HSE06 predicts that pyrite-type PtP₂ (Pa3̄) has a computed Eg^dir of 2.12 eV. r2SCAN predicts that Ba₃W₂O₉ (R3̄c) has a computed Eg^dir of 3.98 eV. r2SCAN gives CsCd₄As₃ (P4/mmm) a computed Eg^dir of 0.65 eV. HSE06 gives BaLu₂O₄ (Pnma) a computed Eg^dir of 4.71 eV, a computed band gap with SOC of 4.69 eV, a ρ of 8.78 g/cc and an E_compound − E_competing phases of 0 meV/atom. HSE06 gives SrTe₂ (I4/mcm) a computed Eg^dir of 2.07 eV and a computed band gap with SOC of 0.83 eV. HSE06 predicts that Rb4MgCl6 (R-3c) has a computed Eg^dir of 6.26 eV. HSE06 gives Sr₂HfS₄ (Pbam) a computed Eg^dir of 2.44 eV and a computed band gap with SOC of 2.43 eV. HSE06 gives HgBeTe₂ (I4̄2d) a computed Eg^dir of 1.83 eV.